## Pt12AlSi3 (P4/mmm)
DFT (LDA) results
E_form: -0.5 eV/atom

## HfN (P6_3/mmc, #194), initially NiAs-type
DFT-r2SCAN results
E_form: -1.5 eV/atom
measured: HfN (B1, Fm-3m): formation enthalpy -88.2 kcal/mol (298 K)

## Ga4C3 (R-3m)
SCAN results
remark: doubtful: it includes the strain energy of another functional's geometry
E_form: 0.5 eV/atom

## Cu2Pb2PBi3 (C2, #5)
DFT-PBEsol results
E_form: 0.2 eV/atom

## MgSn2As2 (Cmc2_1, #36)
DFT-r2SCAN results
remark: doubtful: it includes the strain energy of another functional's geometry
E_form: -0.1 eV/atom

## ordered GaTe0.5Se0.5 (P3m1, #156)
r2SCAN+D3(BJ) results
E_form: -0.5 eV/atom

## Sr2CdH6 (P-3m1)
SevenNet-0 (machine-learned potential) results
E_form: -0.3 eV/atom

## Ir2NiSn (P4/mmm, #123)
DFT (LDA) results
E_form: 0.0 eV/atom

## zinc-blende HgSe (F-43m)
MS0 results
E_form: -0.2 eV/atom
measured: formation enthalpy -59.413 kJ/mol (sphalerite, 298 K)

## Cu3TaSe4 (I-42m, #121)
PET-OMat-S (machine-learned potential) results
E_form: -0.3 eV/atom

## ScTa2In4 (I4/mmm)
DFT-r2SCAN results
E_form: -0.1 eV/atom

## ZnHg4S4Se (P1, #1)
N12 results
remark: doubtful: it includes the strain energy of another functional's geometry
E_form: -0.2 eV/atom

## ordered Hf1.5Ti0.5Cu3 (Amm2, #38)
PET-OMat-S (machine-learned potential) results
E_form: -0.1 eV/atom

## AgPt (P4/mmm, #123)
DFT (LDA) results
remark: doubtful: it includes the strain energy of another functional's geometry
E_form: 0.1 eV/atom

## K3TeO4F (P-43m)
MS2 results
remark: doubtful: it includes the strain energy of another functional's geometry
E_form: -1.7 eV/atom

## VTaMnGe (F-43m, #216)
DFT-r2SCAN results
remark: doubtful: a missing or small moment may come from starting with too little spin, or none
E_form: 0.2 eV/atom